First-principles data

PbZn4SSe4 (I-4m2) by PBEsol => ρ_calc 5.581 g/cm³, mean nearest-neighbor separation 2.466 Å, length of lattice vector a 4.020 Å, unit-cell edge length c 30.07 Å, average of the 4 shortest interatomic distances from the Pb site 2.908 Å
InGa3Sb3As7 (R3m) by PBEsol => ρ_calc 5.264 g/cm³, mean nearest-neighbor separation 2.553 Å, length of lattice vector a 3.993 Å, unit-cell edge length c 83.18 Å, average of the 4 shortest interatomic distances from the Sb site 2.845 Å
Hf5Zn (P4/mmm, tetragonal) by PBEsol => ρ_calc 13.11 g/cm³, mean nearest-neighbor separation 2.978 Å, length of lattice vector a 3.146 Å, unit-cell edge length c 12.25 Å, average of the 12 shortest interatomic distances from the Hf site 3.085 Å
CuB2GeO6 (R-3, rhombohedral) by r2SCAN => ρ_calc 4.850 g/cm³, mean nearest-neighbor separation 1.503 Å, length of lattice vector a 4.583 Å, unit-cell edge length c 14.33 Å, average of the 6 shortest interatomic distances from the Cu site 2.112 Å
CuPd2In2 (P-3m1, trigonal) by r2SCAN => ρ_calc 9.231 g/cm³, mean nearest-neighbor separation 2.686 Å, length of lattice vector a 4.368 Å, unit-cell edge length c 5.509 Å, average of the 11 shortest interatomic distances from the Pd site 2.798 Å
MgMnZn2N (P4/mmm) by PBEsol (remark: not the ground state) => ρ_calc 5.434 g/cm³, mean nearest-neighbor separation 2.179 Å, length of lattice vector a 4.242 Å, unit-cell edge length c 3.805 Å, average of the 2 shortest interatomic distances from the Zn site 2.121 Å
Ruddlesden–Popper La3Co2O7 by r2SCAN => ρ_calc 7.285 g/cm³, mean nearest-neighbor separation 2.099 Å, length of lattice vector a 3.812 Å, unit-cell edge length c 20.29 Å, average of the 6 shortest interatomic distances from the Co site 1.958 Å
Ag2V2TiSe6 (P-31m, trigonal) by PBEsol => ρ_calc 6.388 g/cm³, mean nearest-neighbor separation 2.573 Å, length of lattice vector a 6.148 Å, unit-cell edge length c 6.665 Å, average of the 6 shortest interatomic distances from the V site 2.546 Å
CoPdAs (P4/nmm, tetragonal) by r2SCAN => ρ_calc 9.709 g/cm³, mean nearest-neighbor separation 2.353 Å, length of lattice vector a 3.681 Å, unit-cell edge length c 6.065 Å, average of the 9 shortest interatomic distances from the Pd site 2.773 Å
Ti5AgIn4 (P4/mmm, tetragonal) by r2SCAN => ρ_calc 7.218 g/cm³, mean nearest-neighbor separation 2.939 Å, length of lattice vector a 2.967 Å, unit-cell edge length c 21.08 Å, average of the 12 shortest interatomic distances from the Ti site 2.972 Å
Nb2Mo2Cr6CoNi (P2/m, monoclinic) by r2SCAN => ρ_calc 8.596 g/cm³, mean nearest-neighbor separation 2.471 Å, length of lattice vector a 4.923 Å, length of lattice vector b 4.693 Å, unit-cell edge length c 6.765 Å, cell angle beta (conventional cell) 93.85 deg
Ca4BiSe2Cl (I4/mmm, tetragonal) by HSE06 => ρ_calc 4.126 g/cm³, mean nearest-neighbor separation 3.044 Å, length of lattice vector a 6.091 Å, unit-cell edge length c 12.21 Å, average of the 6 shortest interatomic distances from the Bi site 3.051 Å
Li2SiTe3 (Imm2, orthorhombic) by r2SCAN => ρ_calc 3.978 g/cm³, mean nearest-neighbor separation 2.574 Å, length of lattice vector a 4.195 Å, length of lattice vector b 13.07 Å, unit-cell edge length c 6.466 Å, average of the 4 shortest interatomic distances from the Li site 2.749 Å
PPbF7 (P-1, triclinic) by r2SCAN+rVV10 => ρ_calc 5.669 g/cm³, mean nearest-neighbor separation 1.767 Å, length of lattice vector a 4.550 Å, length of lattice vector b 7.054 Å, unit-cell edge length c 7.226 Å, average of the 6 shortest interatomic distances from the P site 1.616 Å
Zr2Te (Cmcm, orthorhombic) by PBEsol => ρ_calc 7.971 g/cm³, mean nearest-neighbor separation 2.997 Å, length of lattice vector a 3.691 Å, length of lattice vector b 14.43 Å, unit-cell edge length c 4.849 Å, average of the 10 shortest interatomic distances from the Zr site 3.077 Å
CrCo2Se4 (C2/m, monoclinic) by r2SCAN => ρ_calc 6.539 g/cm³, mean nearest-neighbor separation 2.419 Å, length of lattice vector a 12.61 Å, length of lattice vector b 3.584 Å, unit-cell edge length c 6.225 Å, cell angle beta (conventional cell) 118.7 deg
CuSnPAs (I212121, orthorhombic) by PBEsol => ρ_calc 5.427 g/cm³, mean nearest-neighbor separation 2.339 Å, length of lattice vector a 5.535 Å, length of lattice vector b 5.601 Å, unit-cell edge length c 11.38 Å, average of the 4 shortest interatomic distances from the Cu site 2.291 Å
Hf2Al2C3 (C2/m, monoclinic) by r2SCAN => ρ_calc 8.432 g/cm³, mean nearest-neighbor separation 2.078 Å, length of lattice vector a 10.81 Å, length of lattice vector b 3.235 Å, unit-cell edge length c 5.288 Å, cell angle beta (conventional cell) 107.8 deg
TiTa2SnC4 (R3m, rhombohedral) by r2SCAN => ρ_calc 10.42 g/cm³, mean nearest-neighbor separation 2.226 Å, length of lattice vector a 3.183 Å, unit-cell edge length c 31.42 Å, average of the 6 shortest interatomic distances from the Sn site 2.335 Å
PtAu (Pm-3m, cubic) by r2SCAN => ρ_calc 19.80 g/cm³, mean nearest-neighbor separation 2.775 Å, length of lattice vector a 3.204 Å, average of the 8 shortest interatomic distances from the Pt site 2.775 Å
CaAg2SnSe4 (I-42m, tetragonal) by HSE06 => ρ_calc 4.835 g/cm³, mean nearest-neighbor separation 2.614 Å, length of lattice vector a 6.392 Å, unit-cell edge length c 11.61 Å, average of the 4 shortest interatomic distances from the Se site 2.691 Å
AuOF (C2/m, monoclinic) by r2SCAN => ρ_calc 8.367 g/cm³, mean nearest-neighbor separation 1.778 Å, length of lattice vector b 5.025 Å, unit-cell edge length c 7.540 Å, cell angle beta (conventional cell) 101.5 deg, average of the 6 shortest interatomic distances from the Au site 2.435 Å
HfZr2CrC4 (P1, triclinic), ordered variant in P1 by r2SCAN => ρ_calc 7.928 g/cm³, mean nearest-neighbor separation 2.230 Å, length of lattice vector a 5.606 Å, length of lattice vector b 6.479 Å, unit-cell edge length c 6.483 Å
HfAu8 (I4/mmm, tetragonal) by r2SCAN => ρ_calc 18.08 g/cm³, mean nearest-neighbor separation 2.887 Å, length of lattice vector a 8.944 Å, unit-cell edge length c 4.028 Å, average of the 12 shortest interatomic distances from the Hf site 2.901 Å